DFT results

| Formula | Symmetry | Method | Remark | Result |
|---|---|---|---|---|
| CsPr5Ru9Ir3Si10Sb2 | Pmm2 | r²SCAN | - | flatness of the equilibrium shape 5.8; share of the equilibrium shape on its main form of face 75 %; formation energy of a 5 nm particle -0.707 eV per atom |
| tetragonal KSr$_{4}$Ti$_{2}$Ta$_{6}$Ru$_{16}$Sn$_{8}$ | I4/mmm, no. 139 | r2SCAN+rVV10 | - | flatness of the equilibrium shape 6.42; sphericity of the equilibrium shape 0.55 |
| rhombohedral CuZnSc$_{2}$GaO$_{6}$ | R3m, no. 160 | r²SCAN | - | flatness of the equilibrium shape 1 |
| triclinic Cs$_{2}$(S$_{7}$O$_{22}$)(SO$_{3}$) | P1, no. 1 | r2SCAN+rVV10 | - | flatness of the equilibrium shape 1.35 |
| trigonal Sc$_{8}$B$_{8}$N$_{3}$Cl | P3m1, no. 156 | r²SCAN | - | flatness of the equilibrium shape 3.84; share of the equilibrium shape on its main form of face 66 %; mean surface energy of the equilibrium shape 1.08 J/m²; formation energy of a 5 nm particle -1.204 eV per atom |
| trigonal Hg$_{2}$GeI$_{6}$ | P$\bar{3}$m1, no. 164 | r2SCAN+D4 | - | flatness of the equilibrium shape 1.19; elongation of the equilibrium shape 1; formation energy of a 5 nm particle -0.266 eV per atom |
| monoclinic RbKPdTeO$_{5}$ | P2$_{1}$/m, no. 11 | r²SCAN | with most of the surface rearranged | flatness of the equilibrium shape 1.27; share of the equilibrium shape on its main form of face 42 %; mean surface energy of the equilibrium shape 0.57 J/m²; formation energy of a 5 nm particle -1.249 eV per atom |
| RbLi11TaSb3S16 | P21 | r2SCAN+rVV10 | - | flatness of the equilibrium shape 2.76; share of the equilibrium shape on its main form of face 51 %; mean surface energy of the equilibrium shape 0.30 J/m² |
| orthorhombic CsHf$_{2}$N$_{3}$ | Cmc2$_{1}$, no. 36 | r²SCAN | - | flatness of the equilibrium shape 1.01; mean surface energy of the equilibrium shape 1.29 J/m² |
| TiF2 | Pnma | r²SCAN | with most of the surface rearranged | flatness of the equilibrium shape 1.47; elongation of the equilibrium shape 1.04; formation energy of a 5 nm particle -3.024 eV per atom |
| rhombohedral Cs$_{2}$InGaF$_{6}$ | R3, no. 146 | r²SCAN | - | flatness of the equilibrium shape 1 |
| CsTi2ZnBi5 | Cmmm | r2SCAN+rVV10 | - | flatness of the equilibrium shape 1.97; elongation of the equilibrium shape 1.03 |
| LaInSb | P4/nmm | r2SCAN+rVV10 | - | flatness of the equilibrium shape 1 |
| triclinic ordered Hf$_{0.875}$Zr$_{0.125}$O$_{2}$ | P1, no. 1 | r²SCAN | - | flatness of the equilibrium shape 1.11; share of the equilibrium shape on its main form of face 23 %; sphericity of the equilibrium shape 0.87 |
| orthorhombic NaNpO$_{3}$ | Pnma, no. 62 | r²SCAN | - | flatness of the equilibrium shape 1.02; elongation of the equilibrium shape 1 |
| triclinic CsRbLa$_{2}$Th$_{2}$Ti$_{2}$O$_{12}$ | P1, no. 1 | r²SCAN | - | flatness of the equilibrium shape 1.07; share of the equilibrium shape on its main form of face 21 %; sphericity of the equilibrium shape 0.92 |
| monoclinic Ag$_{2}$CdSnSe$_{2}$S$_{2}$ | C2, no. 5 | r2SCAN+rVV10 | - | flatness of the equilibrium shape 1.4; share of the equilibrium shape on its main form of face 34 %; mean surface energy of the equilibrium shape 0.48 J/m² |
| trigonal NiRu$_{3}$Os$_{6}$Cu$_{6}$Zn$_{2}$H$_{2}$ | P3m1, no. 156 | r²SCAN | - | flatness of the equilibrium shape 3.63; share of the equilibrium shape on its main form of face 66 %; mean surface energy of the equilibrium shape 1.15 J/m²; formation energy of a 5 nm particle 0.175 eV per atom; sphericity of the equilibrium shape 0.68 |
| NaLi2In3Rh4F24 | R-3 | r²SCAN | with most of the surface rearranged | flatness of the equilibrium shape 1.57; share of the equilibrium shape on its main form of face 39 %; mean surface energy of the equilibrium shape 0.69 J/m²; formation energy of a 5 nm particle -2.306 eV per atom |
| trigonal ordered Hg$_{0.8}$Cd$_{0.2}$Te | P3m1, no. 156 | r2SCAN+rVV10 | - | flatness of the equilibrium shape 1; share of the equilibrium shape on its main form of face 44 %; mean surface energy of the equilibrium shape 0.31 J/m² |
| cubic InTeCl | P2$_{1}$3, no. 198 | r2SCAN+rVV10 | - | flatness of the equilibrium shape 1; elongation of the equilibrium shape 1; formation energy of a 5 nm particle -0.767 eV per atom |
| tetragonal VW$_{12}$Pb | I4/mmm, no. 139 | r²SCAN | - | flatness of the equilibrium shape 15.13; share of the equilibrium shape on its main form of face 89 %; mean surface energy of the equilibrium shape 0.51 J/m²; sphericity of the equilibrium shape 0.35 |
| monoclinic TlCa$_{2}$Mo$_{2}$ReO$_{12}$ | P2/c, no. 13 | r²SCAN | - | flatness of the equilibrium shape 3.32; share of the equilibrium shape on its main form of face 66 %; mean surface energy of the equilibrium shape 0.23 J/m² |
| LiMg2AlTeSe3 | Pmn21 | r2SCAN+rVV10 | - | flatness of the equilibrium shape 1.09; mean surface energy of the equilibrium shape 0.55 J/m² |